DFT results

With ωB97M-V/SMD//B3LYP-D4, we obtain for the conversion of HF and SiH(OH)2(OSiH3) to SiH3(OH) and SiHF(OH)2 in an aqueous medium (in pure water, 1 M undissociated molecules, continuum solvation only) (remark: checked against only a few measurements; the continuum hydrates HF too weakly) a Δ_rG(25 °C) of -31.6 kJ/mol and an electronic energy of reaction of -24.2 kJ/mol. Calculations on the conversion of Si(CH3)2(NH2)(NHSiH3) and H2O to Si(OH)(CH3)2(NH2) and SiH3(NH2) in an aqueous medium (in pure water, 1 M undissociated molecules, continuum solvation only) with ωB97M-V/SMD//B3LYP-D4 (remark: checked against only a few measurements) yield a Δ_rG(25 °C) of -42.0 kJ/mol and an electronic energy of reaction of -28.7 kJ/mol.